Calculated properties

Crystal & Space group & System & Method & Remark & max. atomic spin moment m$_s$ [μ_B] \\
\hline
(001)-oriented Pd$_2$Ni surface & Immm & 12.2 Å film & HSE06 & doubtful: the cells may be in different spin or electronic states, so their differences needn't come from the stated change & 1.522 \\